When Si-substituted HfO2 (monoclinic, P21/c) with a Si cation fraction of 6.25% (epitaxial constraint: polar phase (111), biaxial strain +3%, orientation of lowest energy for this phase, 1 SQS, Hf30Si2O64) is calculated with r²SCAN+rVV10, the effective coordination number of Si is 5.2, the mean bond length of Si is 1.794 Å, the effective coordination number of Hf is 6.6, the mean bond length of Hf is 2.121 Å, the effective coordination number of O is 3.2 and the mean bond length of O is 2.083 Å. We ran r²SCAN+rVV10 on polar orthorhombic (Pca21) Hf0.5Zr0.5O2 with Si on 6.25% of the cation sites (epitaxial constraint: polar phase (001), biaxial strain +1%, orientation of lowest energy for this phase, 1 SQS, Hf15Zr15Si2O64) and found that its effective coordination number of Si is 4.8, its mean bond length of Si is 1.736 Å, its effective coordination number of Hf is 6.2, its mean bond length of Hf is 2.115 Å, its effective coordination number of Zr is 6.4 and its mean bond length of Zr is 2.134 Å.